First-principles data

1. Al2InSb3 (space group P3m1), carriers: holes: full matrix elements in PBEsol, on HSE06's bands hole mobility from full matrix elements 850 cm²/(V s)
2. Os2RuB6 (space group Pmmn): Meep, on r2SCAN wire-grid extinction ratio at 248 nm 40.0 dB, wire-grid transmittance at 248 nm 41 %
3. SrThAs2 (space group Fd-3m): r2SCAN+rVV10 volume 29.3 Å³ per atom
4. AlNb6As (space group Pm-3): r²SCAN energy of formation -0.34 eV per atom
5. BiSrKTeO6 (space group P-1): r²SCAN bulk modulus 123 GPa
6. Be2CdTe3 (space group Cmc2_1): r2SCAN+rVV10 density 5.50 g/cm³, energy above competing phases 18 meV/atom, cohesive energy 3.23 eV/atom
7. Ga24Zn7O4N26 (space group Imm2): r²SCAN shear modulus 29 GPa, Young's modulus 79 GPa
8. Pb6TiO8 (space group P21/c), (100) surface: r²SCAN surface energy 0.04 J/m²